GaSb-I, H interstitial, charge state +1 by r2SCAN (remark: rough, as an atom is too loosely held to be harmonic) → stretching force constant between H and Sb (the nearest Sb) 8.1 eV/Å², stretching force constant between H and Ga (the nearest Ga) 1.7 eV/Å², stretching force constant between H and Sb (the 2nd to 4th nearest Sb) 0.4 eV/Å², stretching force constant between H and Ga (the 2nd to 4th nearest Ga) 0.2 eV/Å²